- Cu(111) (clean surface), reaction [C4H4N]* + HfCl4 → Cl* + [C4H4N]HfCl3* at a full inhibitor layer of pyrrole (bound by pyrrole → C4H4N* + ½ H2; 4.0 per nm²), 1.48 nm² slab cell, gas phase at 10 Pa: transition-state theory on optB88-vdW//r²SCAN+rVV10 (remark: not checked against measurements; an unconfirmed saddle; with estimated vibrations) Arrhenius activation energy for reaction from the adsorbed state (250 °C) 0.32 eV, log10[k(250 °C)/s⁻¹] for the adsorbed precursor state reacting 10.1, log10(k_−1/s⁻¹) for the reverse step at 250 °C 2.2, log10 of the reactive sticking coefficient at 250 °C 0.0
- bare, unpassivated (110) RuAl, surface Ru atom (bonded to 6 Al and 4 Ru, and to 2 Br of the adsorbate; 0.3 Å above the adsorbate-free surface's top heavy atom) beside reacted SiBr4 (split into BrSi (on Ru), 2 × Br (on Al and Ru) and Br (on Ru)), at a coverage of 1.00/nm²: r²SCAN+rVV10 (remark: other products may be lower) Ru-Al bond length (min) 2.58 angstrom, maximum bond distance r$_{max}$(Ru–Al) 2.75 angstrom, min. Ru-Ru bond distance 2.96 angstrom, Ru-Ru bond length (max) 3.16 angstrom, shortest Ru–Br bond length to the adsorbate 2.60 angstrom, distance from Ru to its farthest bonded Br neighbour in the adsorbate 2.61 angstrom
- h-BN-like AlN with 50% Lu substitution on the cation sublattice, layers constrained to be planar, 0 GPa, Al$_{24}$Lu$_{24}$N$_{48}$ quasirandom supercell, single configuration: HSE06 on r²SCAN+rVV10 geometries (remark: not checked against measurements) energy relative to the wurtzite phase 116.5 meV per formula unit
- O interstitial in 1:1:4 (In:Ga:Zn) amorphous In-Ga-Zn oxide, at a site where it rests at charge 0 as a peroxide ion, with O bonded to Zn at 2.02 Å, Zn at 2.06 Å, In at 2.62 Å, and O bonded to Zn at 2.03 Å, Zn at 2.05 Å, Zn at 2.10 Å: r²SCAN (remark: a learned potential made the glass; not checked against measurements, and a related check on crystals missed; a single hole may be bound too weakly; one site in one model) effective U of the defect 0.13 eV
- bare W(110), benzaldehyde adsorbed, 1.13 nm² cell: r²SCAN+rVV10 shortest distance from the molecule's O to the surface's W 1.97 angstrom, shortest distance from the molecule's C to the surface's W 2.17 angstrom, maximum fractional increase in the molecule's O-C bond length upon adsorption 14 %, Q$_{Bader}$(adsorbate) -1.85 e
- reaction Cu(hfac)(vtms)(g) + 3 Al(CH3)3(g) → CuAl2(s) + Al(hfac)(CH3)2(g) + vtms(g) + 7/8 CH3CCH(g) + 35/8 CH4(g), hfac: hexafluoroacetylacetonate, vtms: vinyltrimethylsilane, SiC5H12: optB88-vdW//rev-vdW-DF2 (remark: this method missed its lab check, putting depositions too far uphill) electronic contribution to the reaction energy -2.60 eV, ΔG$_{rxn}$ (200 °C, each gas at 1 bar) -3.98 eV, ΔG$_{rxn}$ (300 °C, each gas at 1 bar) -4.27 eV, ΔG$_{rxn}$ (400 °C, each gas at 1 bar) -4.54 eV
- periodic (001) heterostructure of alternating SrTiO$_3$ and BaZrO$_3$ perovskite layers, 2 and 2 cation planes in turn, stress-free, space group Pc, pseudocubic axes a ≤ b: GGA-PBEsol (remark: the same calculation in PBEsol on the r2SCAN+rVV10 structure missed its lab check) high-frequency dielectric constant along a 5.05, high-frequency relative permittivity ε$_∞$ in the b direction 5.05, ε$_∞$ (E ∥ c) 5.31
- Si(100)-(2×1), with one F on each dimer atom, etch step F2(g) → F (on a further Si and a further Si) + F (on a further Si), with the surface's Si-Si parted (the first reaction of F2 near the Si-Ge back bond of (*Ge)SiF3; once the site has reacted with 2 F2; Ge in place of two of the site's Si neighbours), 1.18 nm² cell: r²SCAN+rVV10 (remark: the saddle may be that of another motion) zero-point energy correction to the activation barrier, relative to the adsorbed state -0.01 eV, ΔZPE of the transition state relative to the separated reactants 0.02 eV
- pristine (100) surface of TiN, MoO2Br2 adsorbed on a full inhibitor layer of aniline (bound by aniline → C6H6N* + ½ H2; 4.5 per nm²), less one molecule per cell,, 1.78 nm² supercell: r²SCAN+rVV10 shortest distance from the molecule's Mo to the surface's N 2.11 angstrom, shortest distance from the molecule's O to the surface's Ti 1.85 angstrom, Δz of the precursor's Mo from the undisturbed layer's top heavy atom, positive above it -3.6 angstrom, Q$_{Bader}$(adsorbate) -1.24 e
- isolated neutral La–La atom pair, lowest electronic state found, relative to the separated-atom limit: scalar-relativistic CCSD(T) (remark: not checked against measurements) interatomic potential energy U(r) at r = 0.8 Å 795.3 eV, interatomic potential energy U(r) at r = 0.9 Å 508.9 eV, interatomic potential energy U(r) at r = 1 Å 340.1 eV, interatomic potential energy U(r) at r = 1.1 Å 235.9 eV, interatomic potential energy U(r) at r = 1.2 Å 166.6 eV, interatomic potential energy U(r) at r = 1.4 Å 83.77 eV
- gaseous GaCl3(NHMe2)⁺, doublet, in loosely held pieces, cation of: trichloro(dimethylamine)gallium: ωB97X-D3(BJ) minimum interatomic separation between Ga and Cl 2.074 angstrom, distance between the gallium and nitrogen atoms 4.010 angstrom
- near-interface N vacancy in Si$_2$N$_2$O/Si(001), Δz = 0.4 Å into Si from interface 2, site with coordination 3 (all Si): HSE (remark: one site in one model; one charge is only metastable; this method missed its lab check; includes rebonding) configuration-coordinate difference ΔQ between the +1 and -1 charge states 7.8 amu^½ Å
- (101) face of alpha-cristobalite SiO$_2$ carrying 4.9 hydroxyls per square nanometre as single silanols, C atom (in C5H13O2Si; bonded to 3 H and C) of the adsorbed product of the step O-H* + Si(nPr)(OMe)3 → O-Si(nPr)(OMe)2* + MeOH, at a coverage of 0.61/nm²: r²SCAN ΔSCF on r²SCAN+rVV10 geometries (remark: its lab check passed, but had no case like this; the product may have lower forms) C 1s XPS peak position on a binding-energy scale zeroed at the adsorbate-free surface's vacuum level and calibrated with one measured line 290.20 eV
- bare Pnma-NiSi(010) (shortest cell edge along b), surface Ni atom (bonded to 5 Si, and to Cl and Ti of the adsorbate; 0.3 Å above the adsorbate-free surface's top heavy atom) beside reacted TiCl4 (split into Cl3Ti (on Ni and Si) and Cl (on Si)), at a coverage of 0.89/nm²: r²SCAN ΔSCF on r²SCAN+rVV10 geometries (remark: its lab check passed, but had no case like this; the thin slab distorts; the surface is metastable, as it has a lower form; other products may be lower) ΔBE(Ni 2p3/2) vs. the substrate peak -0.97 eV, initial-state part of BE(Ni 2p3/2) − BE(substrate Ni 2p3/2) -0.79 eV, final-state term of ΔE$_B$(Ni 2p3/2) relative to the substrate peak -0.18 eV
- CH$_3$CH on the Si-terminated C49-TiSi$_2$(021) surface (a < c < b): RPBE//rev-vdW-DF2 (remark: the same calculation in rev-vdW-DF2 missed its lab check) E$_{form}$ using CH$_4$ gas and H$_2$ gas as references 1.98 eV
- SiO2 on Si(110), Si dangling bond (backed by two O and one Si) (charge +1; 1.0 Å into the amorphous SiO2 from the interface; nearest its centre are Si at 0.0 Å, O at 1.6 Å and O at 1.6 Å) in a stack: PBEsol on HSE06 geometries (remark: atoms' shifts narrowly missed their lab check; one small model of the interface) defect-induced initial-state Si 2p CLS of a single atom at 3.9 Å from the centre of the defect 0.48 eV, defect-induced initial-state O 1s CLS of a single atom at 3.9 Å from the centre of the defect 0.41 eV, defect-induced O 1s BE shift without final-state effects (one atom 4.1 Å from the defect center, lower signed value of the 2 site types there) 0.31 eV, initial-state contribution to the defect-induced O 1s binding-energy shift ΔE$_B$ of an individual atom 4.1 Å from the defect center (algebraically higher of 2 distinct shifts at that distance) 0.59 eV
- gaseous As(SH)3, name: tris(sulfanyl)arsine: r²SCAN-D4//ωB97X-D3(BJ) (remark: not checked against measurements) vertical ionization potential 8.61 eV, adiabatic ionization energy 8.53 eV, AEA 1.10 eV, vertical detachment energy of the anion 2.51 eV
- hydroxyl-covered monoclinic HfO$_2$(-111) with OH densities of 2.3 nm⁻² (terminal) and 2.3 nm⁻² (bridging), O atom (bonded to C; accepting an H bond from O; one of 2 alike) of intact adsorbed Mo(CO)6, at a coverage of 0.76/nm²: HSE06 ΔSCF on r²SCAN+rVV10 geometries (remark: not checked against measurements; a bond of the surface opens) core-level O 1s binding-energy shift (relative to O bonded to C in gaseous hexacarbonylmolybdenum) -1.39 eV
- polar orthorhombic (Pca21) HfO2 with Si on 6.25% of the cation sites, (111) film at 0% biaxial strain, one quasi-random Hf30Si2O64 cell, uniform polarization reversal with the polar and spacer layers swapping roles: DFT-LDA (remark: the same calculation in r2SCAN+rVV10 missed its lab check; another path to the same state is lower; real films switch at far lower fields) forward-switching intrinsic E$_c$, from the steepest gradient of the energy–polarization path 13.5 MV/cm, intrinsic switching field from the maximum slope of the energy path, backward 13.5 MV/cm
- interstitial H near the interfaces of Hf$_{0.5}$Zr$_{0.5}$O$_2$ on an interfacial SiO$_2$ layer on Si(001), 1.4 Å into the amorphous Hf0.5Zr0.5O2 from interface 3, the second interface of SiO2 with Hf0.5Zr0.5O2, bonded to 1 O at charge +1, bonded to 2 Hf + 1 Zr at charge -1: r²SCAN (remark: one site in one model; shallow levels aren't counted; includes a wider rearrangement of the stack; its depth differs with its charge) thermodynamically stable charge state with the Fermi level at the Si valence band maximum 1 e, stable charge state with the Fermi level at the conduction band minimum of Si -1 e
- vapor-phase ligand metathesis of SiF$_4$ with Al(CH$_3$)$_3$ giving SiF$_3$CH$_3$ and Al(CH$_3$)$_2$F: transition-state theory with Eckart tunneling on r²SCAN-D4//ωB97X-D3(BJ) (remark: not checked against measurements) base-10 logarithm of the limiting high-pressure rate constant k$_∞$ in cm³ molecule⁻¹ s⁻¹ at 100 °C -17.6, base-10 logarithm of the limiting high-pressure rate constant k$_∞$ in cm³ molecule⁻¹ s⁻¹ at 200 °C -16.9, base-10 logarithm of the limiting high-pressure rate constant k$_∞$ in cm³ molecule⁻¹ s⁻¹ at 300 °C -16.4, base-10 logarithm of the limiting high-pressure rate constant k$_∞$ in cm³ molecule⁻¹ s⁻¹ at 400 °C -16.0
- H interstitial in 1:1:2 (In:Ga:Zn) amorphous In-Ga-Zn oxide, 162-atom supercell, sample 4: HISS + transition-state theory with r²SCAN prefactors (remark: a learned potential made the glass; the activation energy is too high, to judge by measurements) E$_a$ of defect diffusion in charge state +1, 100–400 °C 1.56 eV, log D$_0$ (base 10, D$_0$ in cm²/s) from the Arrhenius relation D = D$_0$ exp(-E$_a$/kT), q = +1, 100 to 400 °C -1.4
- NiAl (space group #221), Ni-site Ti, chemical potentials bounded by the elemental phases or spontaneous vacancy formation, competing compounds not considered: PBEsol on r²SCAN geometries (remark: not checked against measurements) defect formation energy of dissolved Ti, Ni-rich chemical potentials, bulk Ti reference 1.94 eV, defect formation energy of dissolved Ti, Al-rich chemical potentials, bulk Ti reference 0.83 eV
- Ti(OH)$_3$-NH$_2$ + HF$_2$⁻ reaction in water (Ti–N cleavage, cluster model of an oxidized Ti nitride surface), 1 M etchant, 3 more waters treated explicitly, bond from the metal to the incoming group forms first: ωB97M-V/SMD//B3LYP-D4 (remark: this method missed its lab check; the metal has fewer neighbors than in many solids, so may react far more easily than its film; the metal may hold too few waters; ωB97M-V's barriers on metals are below measured ones) gas-phase electronic contribution to the activation free energy at 25 °C 33.7 kJ mol⁻¹, continuum solvation contribution to the Gibbs energy of activation at 25 °C 2.4 kJ mol⁻¹, ΔZPE‡ at 25 °C -7.7 kJ mol⁻¹, thermal enthalpy term in the activation free energy at 25 °C 1.1 kJ mol⁻¹, −TΔ‡S (25 °C) -3.5 kJ mol⁻¹
- amorphous In-Zn-O with In:Zn = 2:1, O vacancy (charge +1; the missing O was bonded to 3 In; nearest metals In at 1.8 Å, In at 2.3 Å, In at 3.4 Å, In at 3.6 Å and In at 3.7 Å): HSE (remark: not checked against measurements; a learned potential made the glass; it may ionize in a larger cell) energy with respect to the mean of the two adjacent charge states (positive means this state is never stable) 0.21 eV
- SiH$_2$OC(CH$_3$)(CHC(CH$_3$)(O))(a) fragmentation to acac(a) + SiH$_2$(a) on (011)-oriented IrSi with a terminating layer of Si (axes chosen so that b < a < c), acac: acetylacetonate: optB88-vdW//rev-vdW-DF2 (remark: the same calculation in rev-vdW-DF2 missed its lab check; the saddle is mainly another motion than the bond's breaking) forward barrier E$_a$,fwd, referenced to the adsorbed reactant 1.16 eV
- wurtzite ZnO with titanium substituted on 4.17% of cation sites and a compensating cation-vacancy concentration of 4.17% of cation sites, 0 GPa, Zn$_{44}$Ti$_2$O$_{48}$ quasirandom supercell, single configuration: r²SCAN+rVV10 (Z*$_{11}$ + Z*$_{22}$)/2 of Zn, mean, with axis 3 along c 2.08 e, mean Z*$_{zz}$ of Zn (z ∥ c) 2.13 e, (Z*$_{11}$ + Z*$_{22}$)/2 of Ti, mean, with axis 3 along c 3.57 e, mean Z*$_{zz}$ of Ti (z ∥ c) 3.82 e, (Z*$_{11}$ + Z*$_{22}$)/2 of O, mean, with axis 3 along c -2.05 e, mean Z*$_{zz}$ of O (z ∥ c) -2.11 e
- amorphous In-Ga oxide (In:Ga = 2:1), O atom (bonded to 3 In; 2.67 Å from the defect) at an O vacancy holding two H (charge +2; as one H on metal and a hydroxyl; the missing O was bonded to 3 In and 1 Ga; nearest metals In at 2.1 Å, Ga at 2.1 Å, In at 2.4 Å, In at 2.6 Å and In at 3.3 Å): r²SCAN (remark: such values missed their lab check; a learned potential made the glass) electric quadrupole coupling constant C_Q of the O-17 nucleus 4.78 MHz, EFG asymmetry parameter η 0.45
- individual Ge atom on the (110) surface of Mo: r²SCAN+rVV10 (remark: not checked against measurements) E$_{ad}$, free-atom reference (negative for exothermic adsorption) -5.291 eV
- Al$_2$O$_3$(0001) (α phase, clean surface), surface Al atom (bonded to 6 O; 0.7 Å below the adsorbate-free surface's top heavy atom) beside reacted SiMeCl3 (split into CH3Cl2Si (on Al and O) and Cl (on Al)), at a coverage of 0.73/nm²: HSE06 ΔSCF on r²SCAN+rVV10 geometries (remark: its lab check passed, but had no case like this; other products may be lower) ΔBE(Al 2p3/2) vs. the substrate peak 0.16 eV
- gas-phase reaction SiH2(NEt2)2 + H2O → SiH2(NEt2)(OH) + HNEt2: transition-state theory on ωB97M-V//PBE0-D3(BJ) (remark: not checked against measurements; the barrier from the reactants' complex may be much higher) log10 of the rate per molecule in s⁻¹ at a co-reactant partial pressure of 100 Pa and 200 °C -5.8, log10 of the rate per molecule in s⁻¹ at a co-reactant partial pressure of 100 Pa and 300 °C -4.5, log10 of the rate per molecule in s⁻¹ at a co-reactant partial pressure of 100 Pa and 400 °C -3.6
- LaAl$_4$ (space group #139), crystal structure from r2SCAN: LAK + Boltzmann transport with a constant mean free path (remark: the same calculation in r2SCAN missed its lab check) 295 K Hall concentration (unsigned, from the mean Hall coefficient) 2.13 ×10²² cm⁻³, Hall mobility per nanometre of carrier mean free path (T = 295 K) 2.15 cm² V⁻¹ s⁻¹